Relaxed structures from a DFT study of NF3 adsorbed on bare GaN(10-10)

They can include metastable forms and reference structures, such as a clean host or a free molecule. Learned potentials proposed many of the starting structures, and made any amorphous part.

A slab (F3Ga48N49), relaxed in r2SCAN+rVV10 with the first 48 atoms held:
100
Lattice="10.8451 0 0 -4.9375 9.0948 0 0 0 26" pbc="T T F"
N 8.517 0.959 5
N 0.464 2.475 5
N 3.256 3.991 5
N 6.048 5.507 5
N -2.005 7.022 5
N 0.787 8.538 5
Ga 1.319 0.9 5.248
Ga 4.111 2.416 5.248
Ga 6.903 3.932 5.249
Ga -1.15 5.448 5.248
Ga 1.642 6.963 5.248
Ga 4.434 8.479 5.248
Ga 6.825 0.746 5.797
Ga -1.228 2.262 5.797
Ga 1.564 3.777 5.797
Ga 4.356 5.293 5.797
Ga -3.697 6.809 5.797
Ga -0.904 8.325 5.797
N 3.105 0.939 5.881
N 5.897 2.455 5.882
N -2.155 3.97 5.882
N 0.637 5.486 5.881
N 3.429 7.002 5.881
N -4.624 8.518 5.881
N 7.118 0.207 7.729
N -0.935 1.723 7.729
N 1.857 3.238 7.729
N 4.649 4.754 7.729
N -3.404 6.27 7.729
N -0.612 7.786 7.729
Ga -0.011 0.02 7.779
Ga 2.781 1.536 7.779
Ga 5.574 3.052 7.779
Ga -2.48 4.567 7.779
Ga 0.313 6.083 7.779
Ga 3.105 7.599 7.779
N 1.699 0.199 8.649
Ga 8.215 1.515 8.622
N 4.491 1.715 8.649
Ga 0.163 3.03 8.622
N 7.283 3.232 8.65
Ga 2.955 4.546 8.622
N -0.769 4.747 8.649
Ga 5.747 6.062 8.622
N 2.023 6.262 8.649
Ga -2.306 7.577 8.622
N 4.815 7.778 8.649
Ga 0.486 9.093 8.622
Ga 1.396 0.758 10.507
N 8.519 0.959 10.48
Ga 4.189 2.275 10.508
N 0.466 2.473 10.48
Ga 6.982 3.788 10.51
N 3.256 3.989 10.48
Ga -1.071 5.303 10.509
N 6.05 5.504 10.48
Ga 1.72 6.819 10.509
N -2.003 7.02 10.48
Ga 4.511 8.337 10.508
N 0.789 8.535 10.48
Ga 6.808 0.779 11.345
Ga 4.338 5.326 11.345
Ga -3.714 6.842 11.346
Ga -0.922 8.357 11.346
N 3.092 0.965 11.399
Ga -1.243 2.296 11.353
N 5.883 2.48 11.402
Ga 1.544 3.809 11.353
N -2.169 3.997 11.401
N 0.623 5.513 11.401
N 3.415 7.029 11.402
N -4.638 8.543 11.399
N 7.13 0.182 13.242
N -0.921 1.7 13.243
N 1.869 3.215 13.243
N 4.664 4.731 13.242
N -3.39 6.247 13.243
N -0.6 7.762 13.243
Ga 2.799 1.51 13.326
Ga 5.591 3.023 13.335
Ga -2.455 4.54 13.334
Ga 0.323 6.048 13.333
Ga 3.12 7.569 13.335
Ga 5.909 9.086 13.326
Ga 5.343 0.146 13.871
Ga 8.136 1.661 13.867
Ga 0.089 3.166 13.916
Ga 2.876 4.693 13.867
Ga 5.668 6.21 13.871
Ga -2.387 7.728 13.869
N 1.695 0.208 14.129
N 4.489 1.719 14.135
N 7.285 3.236 14.131
N -0.772 4.752 14.14
N 2.019 6.265 14.131
N 4.813 7.783 14.135
N 0.511 2.404 16.191
F -0.072 1.229 16.572
F 1.816 2.253 16.562
F 0.032 3.294 17.114

A slab (F3Ga48N49), relaxed in r2SCAN+rVV10 with the first 48 atoms held:
100
Lattice="10.8451 0 0 -4.9375 9.0948 0 0 0 26" pbc="T T F"
N 8.517 0.959 5
N 0.464 2.475 5
N 3.256 3.991 5
N 6.048 5.507 5
N -2.005 7.022 5
N 0.787 8.538 5
Ga 1.319 0.9 5.248
Ga 4.111 2.416 5.248
Ga 6.903 3.932 5.249
Ga -1.15 5.448 5.248
Ga 1.642 6.963 5.248
Ga 4.434 8.479 5.248
Ga 6.825 0.746 5.797
Ga -1.228 2.262 5.797
Ga 1.564 3.777 5.797
Ga 4.356 5.293 5.797
Ga -3.697 6.809 5.797
Ga -0.904 8.325 5.797
N 3.105 0.939 5.881
N 5.897 2.455 5.882
N -2.155 3.97 5.882
N 0.637 5.486 5.881
N 3.429 7.002 5.881
N -4.624 8.518 5.881
N 7.118 0.207 7.729
N -0.935 1.723 7.729
N 1.857 3.238 7.729
N 4.649 4.754 7.729
N -3.404 6.27 7.729
N -0.612 7.786 7.729
Ga -0.011 0.02 7.779
Ga 2.781 1.536 7.779
Ga 5.574 3.052 7.779
Ga -2.48 4.567 7.779
Ga 0.313 6.083 7.779
Ga 3.105 7.599 7.779
N 1.699 0.199 8.649
Ga 8.215 1.515 8.622
N 4.491 1.715 8.649
Ga 0.163 3.03 8.622
N 7.283 3.232 8.65
Ga 2.955 4.546 8.622
N -0.769 4.747 8.649
Ga 5.747 6.062 8.622
N 2.023 6.262 8.649
Ga -2.306 7.577 8.622
N 4.815 7.778 8.649
Ga 0.486 9.093 8.622
Ga 1.397 0.756 10.509
N 8.518 0.956 10.479
Ga 4.189 2.272 10.509
N 0.465 2.472 10.48
Ga 6.979 3.79 10.508
N 3.258 3.988 10.48
Ga -1.073 5.305 10.508
N 6.05 5.506 10.48
Ga 1.72 6.822 10.508
N -2.003 7.02 10.48
Ga 4.513 8.336 10.509
N 0.787 8.536 10.48
Ga 6.807 0.779 11.345
Ga -1.246 2.294 11.346
Ga 1.547 3.81 11.346
Ga 4.339 5.327 11.346
N 3.092 0.965 11.401
N 5.884 2.481 11.402
N -2.17 3.996 11.399
N 0.623 5.512 11.399
Ga -3.713 6.843 11.352
N 3.414 7.028 11.402
Ga -0.924 8.357 11.352
N -4.638 8.544 11.401
N 7.131 0.184 13.243
N -0.922 1.699 13.242
N 1.87 3.214 13.242
N 4.661 4.73 13.243
N -3.392 6.246 13.244
N -0.598 7.762 13.244
Ga 2.792 1.501 13.334
Ga 5.588 3.022 13.335
Ga 8.379 4.538 13.327
Ga 0.33 6.056 13.327
Ga 3.121 7.571 13.334
Ga -4.925 9.087 13.334
Ga 5.343 0.147 13.869
Ga 8.136 1.662 13.871
Ga 0.082 3.178 13.868
Ga 2.874 4.693 13.871
Ga 5.666 6.21 13.869
Ga -2.379 7.712 13.906
N 1.697 0.203 14.139
N 4.487 1.719 14.132
N 7.281 3.236 14.134
N -0.772 4.752 14.126
N 2.02 6.267 14.134
N 4.814 7.784 14.132
N -2.091 7.192 16.279
F -1.51 6.105 16.85
F -3.325 7.232 16.878
F -1.427 8.24 16.865

A slab (F3Ga48N49), relaxed in r2SCAN+rVV10 with the first 48 atoms held:
100
Lattice="10.8451 0 0 -4.9375 9.0948 0 0 0 26" pbc="T T F"
N 8.517 0.959 5
N 0.464 2.475 5
N 3.256 3.991 5
N 6.048 5.507 5
N -2.005 7.022 5
N 0.787 8.538 5
Ga 1.319 0.9 5.248
Ga 4.111 2.416 5.248
Ga 6.903 3.932 5.249
Ga -1.15 5.448 5.248
Ga 1.642 6.963 5.248
Ga 4.434 8.479 5.248
Ga 6.825 0.746 5.797
Ga -1.228 2.262 5.797
Ga 1.564 3.777 5.797
Ga 4.356 5.293 5.797
Ga -3.697 6.809 5.797
Ga -0.904 8.325 5.797
N 3.105 0.939 5.881
N 5.897 2.455 5.882
N -2.155 3.97 5.882
N 0.637 5.486 5.881
N 3.429 7.002 5.881
N -4.624 8.518 5.881
N 7.118 0.207 7.729
N -0.935 1.723 7.729
N 1.857 3.238 7.729
N 4.649 4.754 7.729
N -3.404 6.27 7.729
N -0.612 7.786 7.729
Ga -0.011 0.02 7.779
Ga 2.781 1.536 7.779
Ga 5.574 3.052 7.779
Ga -2.48 4.567 7.779
Ga 0.313 6.083 7.779
Ga 3.105 7.599 7.779
N 1.699 0.199 8.649
Ga 8.215 1.515 8.622
N 4.491 1.715 8.649
Ga 0.163 3.03 8.622
N 7.283 3.232 8.65
Ga 2.955 4.546 8.622
N -0.769 4.747 8.649
Ga 5.747 6.062 8.622
N 2.023 6.262 8.649
Ga -2.306 7.577 8.622
N 4.815 7.778 8.649
Ga 0.486 9.093 8.622
Ga 1.382 0.775 10.484
N 8.526 0.983 10.494
Ga 4.205 2.298 10.486
N 0.447 2.483 10.485
Ga 6.969 3.776 10.492
N 3.236 3.998 10.488
Ga -1.081 5.318 10.485
N 6.054 5.5 10.49
Ga 1.735 6.835 10.491
N -2.002 7.02 10.47
Ga 4.479 8.343 10.491
N 0.795 8.536 10.485
N 3.108 0.957 11.316
N 6.198 8.531 11.326
Ga 6.831 0.779 11.404
N 5.887 2.482 11.401
Ga 1.529 3.771 11.411
N -2.143 4.01 11.411
Ga 4.333 5.323 11.37
N 0.596 5.503 11.424
Ga -3.704 6.856 11.355
N 3.405 7.025 11.412
Ga -0.927 8.355 11.351
Ga -1.217 2.277 11.47
Ga 2.92 1.508 13.17
N 1.892 3.185 13.233
Ga 8.097 4.522 13.151
N -3.369 6.319 13.247
Ga 0.467 6.291 13.166
Ga 5.823 9.006 13.185
N 7.145 0.198 13.256
N 9.921 1.69 13.292
N 4.649 4.706 13.264
N -0.667 7.802 13.26
Ga 5.607 3.002 13.35
Ga 3.121 7.596 13.377
Ga 5.391 0.133 13.929
Ga 2.854 4.639 13.909
Ga 5.683 6.157 13.904
N 1.601 0.379 13.992
N 4.509 1.697 14.121
N 7.294 3.249 14.146
N 4.832 7.722 14.095
Ga 8.206 1.601 14.223
N 2.005 6.241 14.153
Ga -2.434 7.807 14.203
Ga 0.638 2.149 14.335
N -0.886 4.923 14.876
F 8.421 0.949 15.844
F -2.136 7.268 15.853
F 0.687 2.802 15.955
N -0.93 4.882 15.97
